Task: estimate the HSE06 ΔSCF on r²SCAN+rVV10 geometries result for an N atom (in C6H18N3Sn; bonded to 2 C and Sn; one of 2 alike) of the adsorbed product of the step O-H* + Sn(NMe2)4 → O-Sn(NMe2)3* + HNMe2 on hydroxylated m-HfO2(001) at a bridging OH coverage of 7.6 nm⁻² (coverage 0.95 per nm²) (remark: not checked against measurements; the product may have lower forms).
Answer: N 1s binding energy shift with respect to N bound to 2 C and one Sn in gas-phase TDMASn -1.02 eV